formula, space group, system, theory, remark, result
Cu2As2ClF9, P1, close pair, rVV10, not the ground state, net spin magnetisation per cell 4 μ_B; largest atomic spin magnetic moment 0.727 μ_B; binding energy Eb of the defect pair (negative for attraction) 0.035 eV
AgF4Rh, "C2/c, #15", "neutral vacant Ag site, 24-atom host supercell", LDA, "doubtful: the moment doesn't fit the electron count, so bands are partly filled on this k-mesh", net spin magnetisation per cell 0.804 μ_B; largest atomic spin magnetic moment 0.205 μ_B
CuF6Y, "R-3, #148", "Cd at the Cu position, on 1 of 4 sublattice sites", LDA+U, -, net spin magnetisation per cell 7 μ_B; largest atomic spin magnetic moment 1.135 μ_B
MgO4Y2, "Imma, #74", "neutral antisite Mg on the Y sublattice (6-fold site), 28-atom host supercell", optB86b-vdW, "doubtful: the moment doesn't fit the electron count, so bands are partly filled on this k-mesh", net spin magnetisation per cell 0.805 μ_B; largest atomic spin magnetic moment 0.080 μ_B
O7SeTe2, -, "Bi at the Te position in a sheet, on 1 of 8 sublattice sites", r2SCAN, -, net spin magnetisation per cell 1 μ_B; largest atomic spin magnetic moment 0.156 μ_B
Al2CNb3, "P4_132, #213", "Mn at the Nb position, on 1 of 12 sublattice sites", r2SCAN, "doubtful: the moment doesn't fit the electron count, so bands are partly filled on this k-mesh", net spin magnetisation per cell 2.47 μ_B; largest atomic spin magnetic moment 3.161 μ_B
α-PbO2-type titanium dioxide, -, "Mn at the Ti position, on 1 of 8 sublattice sites", mBEEF, -, net spin magnetisation per cell 3 μ_B; largest atomic spin magnetic moment 2.784 μ_B
scheelite-type calcium tungstate, -, "Bi at the Ca position, on 1 of 8 sublattice sites", LDA, -, net spin magnetisation per cell 1.003 μ_B; largest atomic spin magnetic moment 0.228 μ_B
Al3As5In3Sb, "P3m1, #156", "neutral vacant As site (site 3 of 5), 36-atom host supercell", MS2, "doubtful: the moment doesn't fit the electron count, so bands are partly filled on this k-mesh", net spin magnetisation per cell 0.875 μ_B; largest atomic spin magnetic moment 0.099 μ_B
3R-copper indium oxide, -, "Ge at the O position, on 1 of 26 sublattice sites", r²SCAN+D3(BJ)-ATM, -, net spin magnetisation per cell 2 μ_B; largest atomic spin magnetic moment 0.272 μ_B
AsNi2O6Sc, "R3, #146", "Ti at the Sc position, on 1 of 4 sublattice sites", PBEsol, -, net spin magnetisation per cell 0.987 μ_B; largest atomic spin magnetic moment 1.430 μ_B
SbTeU, "P4/nmm, #129", "neutral vacant Sb site, 24-atom host supercell", r2SCAN, doubtful, net spin magnetisation per cell 21.92 μ_B
MnN3Sr3, "Cmcm, #63", "Pt at the Mn position, on 1 of 4 sublattice sites", CAM-B3LYP, -, net spin magnetisation per cell 1 μ_B; largest atomic spin magnetic moment 1.740 μ_B
S4TeZr, "Pmn2_1, #31", "Br at the S position (site 1 of 4), on 1 of 16 sublattice sites", r²SCAN+D3(BJ), doubtful, net spin magnetisation per cell 0.111 μ_B; largest atomic spin magnetic moment 0.028 μ_B
MnO6Sr2Zr, "Fm-3m, #225", "S at the O position, on 1 of 24 sublattice sites", r²SCAN+rVV10, not the ground state, net spin magnetisation per cell 12 μ_B; largest atomic spin magnetic moment 2.590 μ_B
AlNaSe2, "C2/c, #15", "Sb at the Se position, on 1 of 16 sublattice sites", AM05, -, net spin magnetisation per cell 1 μ_B; largest atomic spin magnetic moment 0.619 μ_B
AlGa5P3Sb3, "Pmm2, #25", "neutral vacant P site (site 2 of 3), 24-atom host supercell", r²SCAN+D4, doubtful, net spin magnetisation per cell 0.500 μ_B; largest atomic spin magnetic moment 0.057 μ_B
AgAlTe2, I-42d, "Cr substituting for Ag, 1 in 8", PBEsol, -, net spin magnetisation per cell 5 μ_B; largest atomic spin magnetic moment 4.031 μ_B
tetragonal scheelite bismuth vanadate, -, "Mn at the vanadium position, on 1 of 4 sublattice sites", r²SCAN+rVV10, -, net spin magnetisation per cell 2 μ_B; largest atomic spin magnetic moment 1.565 μ_B
PbS2Zn, "P3m1, #156", "neutral vacant Pb site (4-fold site), 32-atom host supercell", r²SCAN+rVV10, doubtful, net spin magnetisation per cell 0.444 μ_B; largest atomic spin magnetic moment 0.137 μ_B
Pt2AgS3, P-3m1, "neutral Pt-on-Ag antisite, 36-atom cell", SCAN, -, net spin magnetisation per cell 0.906 μ_B; largest atomic spin magnetic moment 0.319 μ_B
double perovskite CoO6Pb2Te, "C2/m, #12", "neutral vacant O site (site 2 of 2), 30-atom host supercell", r2SCAN, -, net spin magnetisation per cell 9 μ_B; largest atomic spin magnetic moment 2.605 μ_B
O8ScTa2Y, "P2, #3", "neutral vacant Ta site (site 1 of 2), 24-atom host supercell", r2SCAN, -, net spin magnetisation per cell 5 μ_B; largest atomic spin magnetic moment 0.784 μ_B
Li2BaSiSSe3, Cm, "Cl substituting for Se (site 1 of 2), 1 in 12", PBEsol, -, net spin magnetisation per cell 1 μ_B; largest atomic spin magnetic moment 0.246 μ_B